First-principles data

PBE predicts that a nanosheet of ordered InI0.625Cl0.375 (remark: doubtful: the cell and its end members may not have kept one structure) has an energy of mixing from InI and InCl as such sheets of 20.92 meV/atom.
PET-OMat-S (machine-learned potential) predicts that a nanosheet of ordered InI0.5Cl0.5 (remark: doubtful: the cell and its end members may not have kept one structure) has an energy of mixing from InI and InCl as such sheets of 28.03 meV/atom.